At the PET-OMAD-S (machine-learned potential) level, HfPt2Ga (P63/mmc) (+1.5% biaxial strain in the (11-20) plane, other dimensions held) shows a frequency of the lowest Γ-point optical mode (negative values denote imaginary frequencies) of 54.53 cm^-1.

According to SevenNet-l3i5 (machine-learned potential), Rb₂PdF₅ (No. 123) (-1.2% biaxial strain in the (100) plane) has a frequency of the lowest Γ-point optical mode (negative values denote imaginary frequencies) of 46.82 cm^-1.

At the SevenNet-l3i5 (machine-learned potential) level, Ba₅SrS₂Se₄ (No. 12) shows a frequency of the lowest Γ-point optical mode (negative values denote imaginary frequencies) of 52.36 cm^-1.

According to DFT-HSE06, Hf4RhZn (P4/mmm) (+1% biaxial strain in the (001) plane) has a frequency of the lowest Γ-point optical mode (negative values denote imaginary frequencies) of 59.41 cm^-1.

According to MACE-MPA-0 (machine-learned potential), BaLaCuO4 (I4mm) (+1% biaxial strain in the (001) plane) has a frequency of the lowest Γ-point optical mode (negative values denote imaginary frequencies) of 82.36 cm^-1.

According to PET-OMat-S (machine-learned potential), CeCuGe (No. 194) (-1.6% biaxial strain in the (0001) plane) has a frequency of the lowest Γ-point optical mode (negative values denote imaginary frequencies) of 87.66 cm^-1.

According to DFT-PBEsol, HfZr₅In₃N₃ (No. 8) has a frequency of the lowest Γ-point optical mode (negative values denote imaginary frequencies) of 82.24 cm^-1.

At the DFT-PBEsol level, CrB₂ (chromium diboride) (No. 166) shows a frequency of the lowest Γ-point optical mode (negative values denote imaginary frequencies) of 279.0 cm^-1.

At the DFT-PBEsol level, Zn4Hg2Se2TeS3 (C2) shows a frequency of the lowest Γ-point optical mode (negative values denote imaginary frequencies) of 26.22 cm^-1.

According to DFT-r2SCAN, huanzalaite (magnesium tungstate) (-1% biaxial strain in the (001) plane) has a frequency of the lowest Γ-point optical mode (negative values denote imaginary frequencies) of 99.57 cm^-1.

At the DFT-PBEsol level, Ba₂ScTaO₆ (No. 225) (on the lattice of Ba2FeTaO6) shows a frequency of the lowest Γ-point optical mode (negative values denote imaginary frequencies) of 74.80 cm^-1.

According to PET-OMAD-S (machine-learned potential), Ta2NbWRu2 (Cmmm) (+3% uniaxial strain along [001]) has a frequency of the lowest Γ-point optical mode (negative values denote imaginary frequencies) of 102.0 cm^-1.

According to PET-MAD-S 1.6 (machine-learned potential), MgHg4Se3Te2 (R3m) (remark: metallic, and in good metals electrons carry most of the heat; the lattice part leaves out scattering by electrons, so may be too high) has a frequency of the lowest Γ-point optical mode (negative values denote imaginary frequencies) of 15.46 cm^-1, a κl,avg (300 K) of 0.800 W/m-K, a lattice contribution to the thermal conductivity normal to the c axis at room temperature of 0.902 W/m-K and a directionally averaged lattice thermal conductivity at room temperature without isotope scattering of 0.805 W/m-K.

According to DFT-r2SCAN, MgV₂S₆ (No. 12) (-3% biaxial strain in the (001) plane) has a frequency of the lowest Γ-point optical mode (negative values denote imaginary frequencies) of 85.93 cm^-1.

At the DFT-r2SCAN level, TiRhNi2 (I4/mmm) (at 4.5 GPa) shows a frequency of the lowest Γ-point optical mode (negative values denote imaginary frequencies) of 172.7 cm^-1.

According to DFT (LDA), YFe₂Ga₂C (No. 123) has a frequency of the lowest Γ-point optical mode (negative values denote imaginary frequencies) of 132.3 cm^-1.

At the r2SCAN+D3(BJ) level, chalcopyrite copper aluminum disulfide (No. 122) (+3% uniaxial strain along [001]) shows a frequency of the lowest Γ-point optical mode (negative values denote imaginary frequencies) of 84.03 cm^-1, an orientationally averaged electronic relative permittivity εr,∞ of 6.037, an orientationally averaged refractive index in the long-wavelength limit of 2.457 and a birefringence Δn (ne − no) of 0.019. In the lab, unstrained CuAlS2 (chalcopyrite, I-42d) shows a refractive index of 2.4.

According to DFT-PBEsol, Hf₂CrN₃ (No. 71) (+0.75% biaxial strain in the (001) plane) has a frequency of the lowest Γ-point optical mode (negative values denote imaginary frequencies) of 135.0 cm^-1.

According to DFT-PBEsol, NaScBi₂O₆ (No. 146) has a frequency of the lowest Γ-point optical mode (negative values denote imaginary frequencies) of 113.2 cm^-1.

According to DFT-r2SCAN, CaAlGa₃O₇ (No. 1) (+1% uniaxial strain along [010]) has a frequency of the lowest Γ-point optical mode (negative values denote imaginary frequencies) of 87.08 cm^-1.

According to DFT-HSE06, Cd₅SSe₃Te (No. 160) (at 4 GPa) has a frequency of the lowest Γ-point optical mode (negative values denote imaginary frequencies) of 18.90 cm^-1.

According to DFT-PBEsol, Be₂Nb (No. 191) has a frequency of the lowest Γ-point optical mode (negative values denote imaginary frequencies) of 421.4 cm^-1.

According to DFT-PBEsol, KC₂N₂Br (No. 12) has a frequency of the lowest Γ-point optical mode (negative values denote imaginary frequencies) of -97.79 cm^-1, an orientationally averaged electronic relative permittivity εr,∞ of 2.406 and an orientationally averaged refractive index in the long-wavelength limit of 1.551.

According to DFT-PBEsol, ZnMg₃S₃Se (No. 160) (+1% biaxial strain in the (11-20) plane) has a frequency of the lowest Γ-point optical mode (negative values denote imaginary frequencies) of 39.88 cm^-1, an orientationally averaged electronic relative permittivity εr,∞ of 4.789 and an orientationally averaged refractive index in the long-wavelength limit of 2.188.

According to MACE-MPA-0 (machine-learned potential), Au₂SnCuIn₂ (No. 5) has a frequency of the lowest Γ-point optical mode (negative values denote imaginary frequencies) of 28.40 cm^-1.

At the DFT-HSE06 level, YMoGa (No. 129) shows a frequency of the lowest Γ-point optical mode (negative values denote imaginary frequencies) of 105.8 cm^-1.

At the DFT-PBEsol level, SrBi₂HfO₆ (No. 146) (at 3 GPa) shows a frequency of the lowest Γ-point optical mode (negative values denote imaginary frequencies) of 85.51 cm^-1.

At the DFT-r2SCAN level, In2BAl2N5 (R3m) shows a frequency of the lowest Γ-point optical mode (negative values denote imaginary frequencies) of -136.8 cm^-1.

According to PET-OMAD-S (machine-learned potential), HfOsIrAl (No. 216) has a frequency of the lowest Γ-point optical mode (negative values denote imaginary frequencies) of 171.3 cm^-1.

According to DFT-HSE06, TiCuAl₃ (No. 107) has a frequency of the lowest Γ-point optical mode (negative values denote imaginary frequencies) of 118.8 cm^-1.

At the DFT-r2SCAN level, CsK₃H₄ (No. 139) (at 1.5 GPa) shows a frequency of the lowest Γ-point optical mode (negative values denote imaginary frequencies) of 46.27 cm^-1, an orientationally averaged electronic relative permittivity εr,∞ of 2.759, an orientationally averaged refractive index in the long-wavelength limit of 1.661 and a birefringence Δn (ne − no) of -0.009.

According to PET-OMAD-S+D3(BJ) (machine-learned potential), Ga₃TeSe₂ (No. 8) (-1% biaxial strain in the (001) plane) has a frequency of the lowest Γ-point optical mode (negative values denote imaginary frequencies) of 42.65 cm^-1.